Computed values

| crystal | space group | case | functional | remark | result |
|---|---|---|---|---|---|
| C_O defect near the interface between amorphous Al$_2$O$_3$ and the amorphous InGa$_3$Zn$_2$O$_8$ beneath it | - | 1.0 Å into the a-InGa$_3$Zn$_2$O$_8$ from interface 1 | HSE06 | one site in one model; a metastable level; the glass itself may hold the carrier; a nearby site is lower; a lower state of another sort isn't counted; includes a wider rearrangement of the stack; an unsure charge correction; this method missed its lab check | trap energy E$_T$ − E$_V$ for the +4/+3 transition, with respect to the a-InGa$_3$Zn$_2$O$_8$ valence band 2.64 eV |
| a-Al$_2$O$_3$-coated a-SiO$_2$ | - | O atom (bonded to 2 Si at 1.73 to 1.77 Å and 1 Al at 1.81 Å; 3.3 Å from the defect's centre; 1.4 Å into the amorphous SiO2 from the interface) at an O vacancy with added H (charge +3; 0.6 Å into the amorphous Al2O3 from the interface) in a stack | HSE06 ΔSCF | atoms' shifts narrowly missed their lab check; one small model of the interface; includes a wider rearrangement of the stack; atoms move off their sites; the passivant doesn't stay bonded at the defect; includes this model's interface dipole | O 1s core-electron binding energy shift (ΔCEBE), zeroed at the interior average of the amorphous Al$_2$O$_3$ film without the defect 4.16 eV |
| Co | Fm$\bar{3}$m | atomic H_ads on the (111) face, unreconstructed vicinal (332) surface, close-packed B-type steps (triangular microfacet), terrace width 11.3 Å, one H atom per 7.3 Å of step length | r2SCAN+rVV10 on rescaled PBEsol geometries | this method missed its lab check; the binding is too near zero to tell its sign | step binding energy (most stable step site vs. most stable terrace site, positive if the step is favored) 0.02 eV; shift in step-edge energy per unit length for terrace-to-step transfer of hydrogen -3 meV/Å; base-10 logarithm of the occupation of the most favourable step site relative to the most favourable terrace site (dilute Boltzmann approximation, 25 °C) 0.3; base-10 logarithm of the occupation of the most favourable step site relative to the most favourable terrace site (dilute Boltzmann approximation, 200 °C) 0.2; base-10 logarithm of the occupation of the most favourable step site relative to the most favourable terrace site (dilute Boltzmann approximation, 400 °C) 0.1 |
| HfN(100), Hf/N-terminated: CO* → C* + O* | - | - | harmonic transition-state theory on rev-vdW-DF2 | this method missed its lab check on barriers; the barrier may be too low, as DFT didn't follow the whole path | 200 °C forward rate constant, log10(k/s⁻¹) 2.6; 300 °C forward rate constant, log10(k/s⁻¹) 4.1; 400 °C forward rate constant, log10(k/s⁻¹) 5.2; 300 °C reverse rate constant per site at unit coverages, log10(k/s⁻¹) 3.8; log10 of the reactive sticking coefficient at 300 °C -1.4 |
| amorphous In-Ga mixed oxide with a molar In-to-Ga ratio of 2:1 | - | O atom (bonded to 4 In; to 4 In and 1 Ga without the defect; 2.89 Å from the defect) at an O vacancy (charge 0; the missing O was bonded to 1 In and 2 Ga; nearest metals Ga at 1.7 Å, Ga at 2.0 Å, In at 2.4 Å, In at 2.9 Å and Ga at 3.7 Å) | HSE06 on r2SCAN geometries | such values missed their lab check; a learned potential made the glass; it may ionize in a larger cell | NQCC C_Q for ¹⁷O -2.00 MHz |
| 4H-CSi | P6$_3$mc | Fe replacing C (Fe$_\text{C}$), 4H polytype, C_k site, charge +1, 1 unpaired e⁻, off-site Fe (in effect an interstitial adjacent to a vacancy) | r²SCAN | - | interatomic distance from Fe to each of its 2 nearest Si among the neighbours of Fe and of its original site 2.10 angstrom; Fe–Si stretching force constant for the 2 nearest Si atoms among the neighbors of Fe and of its initial site 15.3 eV/Å²; distance r(Fe–Si) to the 3rd nearest of the Si atoms adjacent to Fe or to its site before relaxation 2.12 angstrom; Fe–Si bond-stretching force constant (3rd closest Si atom among the neighbours of Fe and of its original site) 13.0 eV/Å²; minimum iron–carbon separation within the combined coordination environment of Fe and its starting site 2.22 angstrom; k$_{stretch}$(Fe–C) for the C closest to Fe among those adjacent to it or to its initial site 3.5 eV/Å² |
| amorphous Ga-Zn oxide (Ga:Zn = 1:2) | - | Ga atom (bonded to 4 O; 3.75 Å from the defect) at an O vacancy holding one H (charge +1; as H on metal; the missing O was bonded to 4 Zn; nearest metals Zn at 1.7 Å, Zn at 1.9 Å, Zn at 2.1 Å, Zn at 2.4 Å and Zn at 3.4 Å) | LAK on r2SCAN geometries | such values missed their lab check; a learned potential made the glass | gallium-71 quadrupolar coupling C_Q 21.6 MHz |
| fluorinated m-HfO$_2$($\bar{1}$11) with 18.3 F/nm² | - | reaction Hf* + F* + C2H6(g) → Hf(C2H5)* + HF(g) at a top Hf atom (originally bonded to 6 F; already out on the surface, 6.3 Å from its lattice site), on a reconstructed surface, cell area 1.31 nm² | rev-vdW-DF2//r2SCAN+rVV10 | not checked against measurements; the surface has many rebuilt forms, and lower ones may exist; the surface is metastable, as it has a lower form | reaction energy of the ligand's uptake 2.33 eV |
| baddeleyite (O$_2$Zr) | - | pair made of Cl replacing O and Nb replacing Zr (Cl$_\text{O}$–Nb$_\text{Zr}$), minimum-energy configuration at every charge state | HSE06 | the supercell may bias an open shell's anisotropy; not checked against measurements | change in defect formation energy at -1.5% volumetric strain under hydrostatic deformation, charge state 0 52 meV; change in defect formation energy at +1.5% volumetric strain under hydrostatic deformation, charge state 0 -80 meV; strain-induced shift in formation energy under -2% in-plane biaxial strain on (001), charge state q = 0 502 meV; strain-induced shift in formation energy under +2% in-plane biaxial strain on (001), charge state q = 0 -435 meV; formation energy change ΔE$_{form}$ of the defect in charge state 0 (uniaxial stress ∥ [100], -1% strain) 14 meV; formation energy change ΔE$_{form}$ of the defect in charge state 0 (uniaxial stress ∥ [100], +1% strain) -21 meV |
| the aqueous cleavage of the Si-Si bond of SiH2-SiH2 in the ring SiH2(SiH2)4 (a cluster model of amorphous silicon) by OH⁻ | - | 3 further explicit waters, etchant at 1 mol/L, associative path | ωB97M-V/SMD//B3LYP-D4 | this method missed its lab check | electronic energy change from the isolated reactants to the product complex -130.2 kJ mol⁻¹ |
| Σ9 (114) twin boundary in B20 CoSi | - | - | r²SCAN | r2SCAN probably overstates its magnetism | radius of the largest empty sphere, measured to the nearest atom center 2.06 angstrom |
| a-Al$_2$O$_3$-coated a-In$_3$GaZn$_2$O$_8$ | - | Al atom (bonded to 3 O at 1.76 to 1.86 Å and 1 Al at 2.77 Å; 1.5 Å from the defect's centre; 2.0 Å into the amorphous Al2O3 from the interface) at an O vacancy (charge 0; 2.1 Å into the amorphous Al2O3 from the interface) in a stack | HSE06 ΔSCF | atoms' shifts narrowly missed their lab check; one small model of the interface; the frozen core made Al's shifts 12% off in test molecules | ΔE$_B$(Al 2p) relative to the same atom in the defect-free system -0.30 eV |
| surface reaction CF$_3$C(O)$_2$CHC(CF$_3$)O* → hfac* + O* on iridium (100) | - | hfac: hexafluoroacetylacetonate | harmonic transition-state theory on r2SCAN+rVV10//rev-vdW-DF2 | the same calculation in rev-vdW-DF2 missed its lab check on barriers | 200 °C forward rate constant, log10(k/s⁻¹) 8.9; 300 °C forward rate constant, log10(k/s⁻¹) 9.5; 400 °C forward rate constant, log10(k/s⁻¹) 9.9; 300 °C reverse rate constant per site at unit coverages, log10(k/s⁻¹) 3.4 |
| polar Pca2₁ Hf$_{0.5}$Zr$_{0.5}$O$_2$ with cation-site fractions of 3.12% Sr and 3.12% W | - | zero external stress, single Hf$_{15}$Zr$_{15}$SrWO$_{64}$ SQS cell, concerted ferroelectric switching by O migration across the cation layers via Pbcm | r2SCAN+rVV10 | this method missed its lab check; real films switch at far lower fields | intrinsic coercive field from the maximum slope of the switching path, forward 16.0 MV/cm; intrinsic coercive field for backward switching, from the steepest slope of the energy path 17.4 MV/cm |
| amorphous GeSe2 | - | reaction Ge-Se + H2O → Ge-OH + H-Se of one molecule with one Ge-Se bond, at one 2.34 Å bond picked for a low transition state, with the attacked Ge bonded to 4 Se, and the leaving Se to 2 Ge at an angle of 103° to the bond | r2SCAN+rVV10 | barely checked against measurements; a learned potential made the glass; probably about 0.2 eV too low, to judge by coupled cluster on molecules; the highest of 2 saddles | transition state energy E$_{TS}$ (referenced to the free gas and pristine glass) 0.33 eV; activation energy relative to the molecule's lowest-energy state next to the bond 0.33 eV |
| 2H-S$_2$W | P6$_3$/mmc | pair made of C replacing S and C replacing S (C$_\text{S}$–C$_\text{S}$), 2H polytype, at the measured lattice, charge -2, D3h symmetry, local vibrational mode: the highest of 5, shared by the defect's C and C, 2-fold degenerate | GGA-PBEsol | - | wave number within the harmonic approximation 712 cm-1 |